product complex (PC) for the ligand exchange PtF6(g) + AlCl3(g) → PtClF5(g) + AlCl2F(g), triplet by PBE0-D3(BJ)//ωB97X-D3(BJ) (remark: not checked against measurements; strong spin-orbit coupling is left out) → ΔH_298 with respect to the isolated reactants -266.5 kJ mol⁻¹